DFT results

At the r2SCAN+rVV10 shifted to the HSE06 gap level, LiCa2AcSe4 (P2/m) shows a static index of refraction (electronic only) of 2.31, a high-frequency dielectric constant of 5.32, a n(589 nm) of 2.44, a birefringence Δn at long wavelengths of 0.041, a Δn(589 nm) of 0.043 and a direct absorption edge (α = 1 μm⁻¹) of 3.25 eV.